| Compound | Space group | Case | Theory | Remark | Calculated band gap [eV] | measured |
|---|---|---|---|---|---|---|
| Pb2Sn8Se5Te5 | Cm | -0.8% biaxial strain in the (001) plane | HSE | - | 0.23 | - |
| Ba1 F4 Mn1 | Cmc2$_{1}$ | ferromagnetic (001) planes stacked antiferromagnetically | r²SCAN | - | 3.03 | - |
| corundum-type In2O3 | R-3c | - | GGA-PBE | - | 0.96 | band gap = 3.0 eV (corundum type, approximate) |
| Pd1 Pt1 Te4 | P2$_{1}$/c | uniaxial strain ε = +1.2% along [001] | DFT-LDA | - | 0.00 | - |
| Co1 Ni3 | Cmmm | biaxial ε$_{∥}$ = -1%, (001) plane | r²SCAN | - | 0.00 | - |
| As1 Ga6 P5 | P$\bar{4}$m2 | uniaxial strain ε = +1% along [100] | HSE06@PBE | - | 2.04 | - |
| Bi1 Sb1 Se1 Te2 | Cm | - | PBE+D3(BJ) | doubtful: the gap is so narrow that the bands may be crossed or inverted | 0.14 | - |
| CaZrPd4Bi2 | R-3m | +1.5% biaxial strain in the (0001) plane, other dimensions held | GGA-PBE | - | 0.00 | - |
| rock-salt SnTe | Fm-3m | +2.4% uniaxial strain along [110], other dimensions held | B3PW91 | doubtful: the run may have ended in a false, metastable or unconverged electronic or spin state | 0.00 | unstrained SnTe (NaCl type, Fm-3m): band gap = 0.18 eV (300 K) |
| Ag5 As1 | R32 | - | r²SCAN | - | 0.00 | - |
| Cd2HgS2Se | P3m1 | +1.6% biaxial strain in the (0001) plane, other dimensions held | r²SCAN | - | 0.36 | - |
| O5 S2 Zn1 | Pbcn | with the lattice vectors of ZnSe$_{2}$O$_{5}$ | r²SCAN | - | 3.29 | - |
| ordered Sn$_{0.5}$Ge$_{0.5}$O$_{2}$ | Pmn2$_{1}$ | uniaxial strain ε = +1% along [100] | revPBE+D3 | - | 0.57 | - |
| hexagonal Na3Sb | P63/mmc | at 0.5 GPa | TASK | - | 2.26 | Na3Sb (α, P63/mmc) at ambient pressure: band gap = 1.1 eV |
| Fe1 Ru1 | P4/mmm | +1% strain along the [100] axis, no transverse cell relaxation | r2SCAN+rVV10 | doubtful | 0.00 | - |
| inverse Heusler Mn$_{2}$CoGe | F$\bar{4}$3m | uniaxial strain ε = +0.5% along [001] | GGA-PBEsol | doubtful | 0.00 | - |
| wurtzite AlN | P6$_{3}$mc | - | RPBE | - | 4.10 | band gap = 6.2 eV (wurtzite, 300 K, direct) |
| In1 Lu1 O8 Ta2 | P2 | biaxial ε$_{∥}$ = -1.5%, (001) plane | HSE06@PBE | - | 5.59 | - |
| Cd1 Cl4 Mn1 | - | 2D slab, +2% in-plane uniaxial strain perpendicular to the shortest lattice vector, other dimensions fixed | HSE | - | 4.58 | - |
| Ba2 Cl1 F2 I1 | P4mm | uniaxial strain ε = -0.5% along [110] | GGA-PBE | - | 4.46 | - |
| Cd1 Mg1 O6 Zn4 | Cm | - | vdW-DF2 | - | 1.10 | - |
| Mo3 Ru4 Ti1 | Cmmm | - | GGA-PBEsol | - | 0.00 | - |
| S4 Sn1 Ta1 | P2/m | with the lattice vectors of TaSnSe$_{4}$ | DFT-LDA | - | 0.00 | - |
| Ni1 Ti1 | Cmcm | with the lattice vectors of ZrNi | r²SCAN | - | 0.00 | unstrained Ni1 Ti1 (austenite, Pm-3m): band gap = 0 eV (metallic, no gap) |